Simulation summary

formula	system	method	remark	result
hydroxylated monoclinic HfO2(-111), with 2.3 terminal OH and 2.3 bridging OH per nm²	surface O atom (bonded to H and Hf, and to Si of the adsorbate; 0.2 Å above the adsorbate-free surface's top heavy atom) beside intact adsorbed SiCl2, coverage 0.76 per nm²	PBEsol ΔSCF on r²SCAN+rVV10 geometries	its lab check passed, but had no case like this; at best metastable, as a reacted form is lower	O 1s binding energy (referenced to the vacuum level of the adsorbate-free surface, calibrated to one measured line) 537.48 eV; ΔBE(O 1s) vs. the substrate peak 2.14 eV
hydroxylated α-Al2O3(0001) surface with 15.3 bridging OH groups per nm²	surface O atom (bonded to H and 2 Al, and to Mg of the adsorbate; level with the adsorbate-free surface's top heavy atom; one of 3 alike) beside intact adsorbed Mg(EtCp)2, 0.73 nm⁻² coverage	r²SCAN ΔSCF on r²SCAN+rVV10 geometries	its lab check passed, but had no case like this; partly dissociated, with a bond stretched by over 18%	O 1s binding energy (referenced to the vacuum level of the adsorbate-free surface, calibrated to one measured line) 536.02 eV; ΔBE(O 1s) vs. the substrate peak 1.78 eV; O 1s CLS in the initial-state approximation, relative to the substrate peak 1.14 eV; core-hole screening contribution to the O 1s BE shift relative to the substrate signal 0.64 eV
hydroxylated (001) face of anatase-phase TiO2 bearing 4.7 terminal OH groups per square nanometer	surface O atom (bonded to 2 Ti, and to Hf of the adsorbate; 1.4 Å below the adsorbate-free surface's top heavy atom) beside intact adsorbed Hf(OMe)4, 0.78 nm⁻² coverage	PBEsol ΔSCF on r²SCAN+rVV10 geometries	its lab check passed, but had no case like this; the real surface's full reconstruction is left out	O 1s binding energy (referenced to the vacuum level of the adsorbate-free surface, calibrated to one measured line) 535.56 eV; ΔBE(O 1s) vs. the substrate peak -0.13 eV
GaN(0001) with its top Ga layer fully capped by OH and H2O in a 3:1 ratio	surface O atom (bonded to H and Ga, and to In of the adsorbate; donating an H bond to O; level with the adsorbate-free surface's top heavy atom; one of 2 alike) beside the adsorbed product of the step O-H* + InMe3 → O-InMe2* + CH4, 0.95 nm⁻² coverage	HSE06 ΔSCF on r²SCAN+rVV10 geometries	its lab check passed, but had no case like this; the slab has an unscreened polarization field; the surface is metastable, as it has a lower form; the slab's own field lowers the top's lines by roughly 0.2 eV against the substrate's; the product may have lower forms	O 1s binding energy (referenced to the vacuum level of the adsorbate-free surface, calibrated to one measured line) 536.54 eV
hydroxylated monoclinic ZrO2(001), with 7.5 bridging OH per nm²	surface O atom (bonded to H and 2 Zr, and to Al of the adsorbate; level with the adsorbate-free surface's top heavy atom) beside the adsorbed product of the step O-H* + AlMe2(OiPr) → O-AlMe(OiPr)* + CH4, coverage 0.93 per nm²	HSE06 ΔSCF on r²SCAN+rVV10 geometries	its lab check passed, but had no case like this; the product may have lower forms	O 1s binding energy (referenced to the vacuum level of the adsorbate-free surface, calibrated to one measured line) 536.92 eV; ΔBE(O 1s) vs. the substrate peak 1.87 eV
α-cristobalite SiO2(101) with 4.9 single silanols per nm²	O atom (in C4H12NO3Si; bonded to O and Si) of the adsorbed product of the step O-SiMe2(NMe2)* + O3 → O-SiMe(NMe2)(OOOMe)* (earlier: SiMe2(NMe2)2 binds at O-H and loses NMe2 as HNMe2), coverage 0.61 per nm²	r²SCAN ΔSCF on r²SCAN+rVV10 geometries	its lab check passed, but had no case like this; the product may have lower forms; less sure, as electrons probably drifted into a level that the hole pulls down	O 1s binding energy (referenced to the vacuum level of the adsorbate-free surface, calibrated to one measured line) 537.79 eV; ΔBE(O 1s) vs. the substrate peak -0.18 eV; core-hole screening contribution to the O 1s BE shift relative to the substrate signal -0.80 eV
clean (0001) surface of hexagonal La2O3	O atom (in OH; bonded to H, and to 2 La of the surface; accepting an H bond from O) of reacted H2O2 (split into 2 × OH (on La)), 0.83 nm⁻² coverage	PBEsol ΔSCF on r²SCAN+rVV10 geometries	its lab check passed, but had no case like this; other products may be lower; a little less sure, as it converged slowly	O 1s binding energy (referenced to the vacuum level of the adsorbate-free surface, calibrated to one measured line) 535.26 eV
bare wurtzite ZnO(10-10)	surface O atom (bonded to 4 Zn; 0.1 Å below the adsorbate-free surface's top heavy atom) beside reacted NF3 (split into FN (on O) and 2 × F (on Zn)), coverage 0.75 per nm²	PBEsol ΔSCF on r²SCAN+rVV10 geometries	its lab check passed, but had no case like this; other products may be lower	O 1s binding energy (referenced to the vacuum level of the adsorbate-free surface, calibrated to one measured line) 535.24 eV; ΔBE(O 1s) vs. the substrate peak -0.38 eV